Computed values

Hf4SnPN2 (space group P-6m2) | r²SCAN | resistivity at 300 K: 21 μΩ cm
YCu2Zn3 (space group P6/mmm) | r²SCAN | resistivity at 300 K: 14 μΩ cm